Q: What does r²SCAN give for cubic perovskite CsAuBr3?
A: The lowest plasma energy ħω_p over all polarisations is 3.72 eV, the intermediate-to-maximum principal plasma frequency ratio is 1, the total solar absorptance of a smooth, flat surface is 58 %, the T_vis (daylight, 10 nm thick film) is 79 %, the plasmonic figure of merit −ε′/ε″ at 633 nm is 0.00 and the reflectivity R(λ = 633 nm) is 11 %.

Q: What does r²SCAN give for Ta2O3F3 (R-3m) (wavelength: 633, thickness: 10)?
A: The lowest plasma energy ħω_p over all polarisations is 2.97 eV, the intermediate-to-maximum principal plasma frequency ratio is 1, the optical transmission window width above the lowest-energy plasmon is 2.61 eV, the reflectivity R(λ = 633 nm) is 46 %, the plasmonic figure of merit −ε′/ε″ at 633 nm is 0.19 and the CIE 1976 lightness (L*) is 38.

Task: estimate the r²SCAN result for CuC5O2N2H3Br (Pmc21).
Answer: lowest plasma energy ħω_p over all polarisations 0.03 eV, intermediate-to-maximum principal plasma frequency ratio 0.86, total solar absorptance of a smooth, flat surface 85 %, T_vis (daylight, 10 nm thick film) 89 %, plasmonic figure of merit −ε′/ε″ at 633 nm 0.00 and reflectivity R(λ = 633 nm) 11 %

Q: What does r2SCAN+rVV10 give for Ba4Bi3F4 (I4/mmm)?
A: The lowest plasma energy ħω_p over all polarisations is 0.03 eV, the intermediate-to-maximum principal plasma frequency ratio is 1, the total solar absorptance of a smooth, flat surface is 43 %, the T_vis (daylight, 200 nm thick film) is 16 %, the plasmonic figure of merit −ε′/ε″ at 555 nm is 0.00 and the reflectivity R(λ = 555 nm) is 54 %.